First-principles data

Ga5 Ru6 Sb1 [Immm, No. 71]; r2SCAN; wavelength (dip in reflectance) 700 nm; reflectance (dip in reflectance) 26 %
Cl8 H2 Mo1 Tl1 [P-1, No. 2]; r²SCAN+U+rVV10; volume 22.8 Å³ per atom
AgAsSeS [Pm]; r2SCAN; permittivity at 633 nm (ε1) 8.7; permittivity at 633 nm (ε2) 13
La2 Rb3 S6 Y1 [C2/m, No. 12]; r²SCAN+rVV10; distance to the next valence band 0.00 eV
Cu1 Ni6 Zn2 [C2/m, No. 12]; r2SCAN; resistivity times mean free path along worst axis 12.7 ×10⁻¹⁶ Ω m²; spin polarisation of current 60 %
P1 Pd2 [Fm-3m, No. 225]; r2SCAN; theoretical band gap 0.00 eV
In7 Ir2 La1 [I4/mmm, No. 139]; r2SCAN; colour CIELAB (L*) 79; colour CIELAB (a*) 4; colour CIELAB (b*) 7; colour CIELAB (C*) 8
Ni1 Pd3 [Pmm2, No. 25]; r2SCAN; plasma frequency 5.21 eV; rms Fermi velocity 3.60 ×10⁵ m/s; resistivity times mean free path 8.49 ×10⁻¹⁶ Ω m²; lowest plasma frequency 4.30 eV; highest plasma frequency 5.98 eV; resistivity times mean free path along best axis 6.63 ×10⁻¹⁶ Ω m²